Calculated properties

Q: What does r²SCAN give for hexagonal Ag6 La2 Y1 (P6/mmm)?
A: The unscreened plasma energy of free electrons is 4.38 eV, the least unscreened plasma energy over polarisations is 3.75 eV, the lowest plasmon is 10.13 eV, the plasmonic quality −ε1/ε2 at 633 nm is 1.1, the sunlight absorbed by an opaque piece is 32 % and the daylight through a 10 nm film is 41 %.

Q: What does r²SCAN give for HfCu2Al5 (I4/mmm)?
A: The mean Bader basin volume (Hf) is 17.2 Å³, the mean Bader basin volume (Cu) is 18.6 Å³ and the mean Bader basin volume (Al) is 12.9 Å³.

Task: estimate the r²SCAN result for SmRh2Si2 (I4/mmm).
Answer: bulk modulus 159 GPa

Q: What does r²SCAN give for tetragonal Ag4 Sc1 Y1 (P4/mmm)?
A: The interband ε2 (3 eV) is 7.9 and the interband ε2 (5 eV) is 6.0.